cobalt distannide (I4/mcm), point defect Al_Co, on 1 of 8 sublattice sites; PET-OMat-S (machine-learned potential); ΔE_sub 0.46 eV
ordered Si0.5Ge0.25Sn0.25 (P2/m), point defect Al_Si (next to 1 Ge and 3 Si), on 1 of 16 sublattice sites; MACE-MPA-0 (machine-learned potential); ΔE_sub 0.04 eV
lithia (Fm-3m), point defect Se_Li, on 1 of 16 sublattice sites; BEEF-vdW (remark: doubtful: it includes the strain energy of another functional's geometry); ΔE_sub 5.31 eV
Cd2ZnO3 (Imm2), point defect Sb_Cd, on 1 of 10 sublattice sites; PBEsol+D3(BJ) (remark: doubtful: it includes the strain energy of another functional's geometry); ΔE_sub 0.05 eV
Sr2Pt4Ga3Bi (C222), Sn substituting for Ga (4-fold site), 1 in 9; BLYP (remark: doubtful: it includes the strain energy of another functional's geometry); ΔE_sub 0.31 eV
Cu3AsS4 (P-43m), point defect Si_As, on 1 of 4 sublattice sites; PET-MAD-S 1.6 (machine-learned potential); ΔE_sub -2.13 eV
beta′-Mg9Si5, point defect In_Mg (4-fold site), on 1 of 18 sublattice sites; optPBE-vdW (remark: doubtful: it includes the strain energy of another functional's geometry); ΔE_sub 0.99 eV
Y2CS (R-3m), point defect N_C, on 1 of 7 sublattice sites; DFT-PBEsol; ΔE_sub -2.97 eV